Calculated properties

Al2As6Sr5(0 1 0) surface (Pbam), terminated by half a plane of Sr, with Sr and As beneath by r2SCAN+rVV10 → specific surface energy 0.9 J m-2
NdP2Ru2(1 0 3) surface (I4/mmm), Ru-terminated, with P beneath by r²SCAN → specific surface energy 1.4 J m-2
Ge5Se6(1 3 1) surface (C2/m), Ge5Se6-terminated, with Ge5Se6 beneath by r²SCAN → specific surface energy 0.2 J m-2
NiPt(2 0 -1) surface (C2/m), Ni-terminated, with Pt beneath by r²SCAN → specific surface energy 1.9 J m-2
MgSSeZn(11-20) surface (R3m), MgSSeZn-terminated, with MgSSeZn beneath by r²SCAN → specific surface energy 0.6 J m-2
LiN4ReSr2(0 0 1) surface (P2_1/m), Sr-terminated, with N beneath by r²SCAN → specific surface energy 0.8 J m-2
Cu3S4Sb(1 1 0) surface (Pmn2_1), CuS-terminated, with S beneath by r²SCAN → specific surface energy 0.2 J m-2
BaP2Pd2(1 0 0) surface (P4/mmm), terminated by half a plane of PdP2, with BaPd beneath by r²SCAN → specific surface energy 1.0 J m-2
S2Sb2Se(0001) surface (R-3m), S-terminated, with Sb beneath by r2SCAN+rVV10 → specific surface energy 0.1 J m-2
AsSc5Te5(0 0 1) surface (C2/m), terminated by half a plane of Te, with Te and Sc beneath by r2SCAN+rVV10 → specific surface energy 0.7 J m-2
hexagonal B2Nb(10-10) surface, terminated by half a plane of Nb, with B beneath by r²SCAN → specific surface energy 2.8 J m-2
AgAlHg2Te4(1 1 0) surface (I-42m), terminated by half a plane of Hg, with Te beneath by r2SCAN+rVV10 → specific surface energy 0.4 J m-2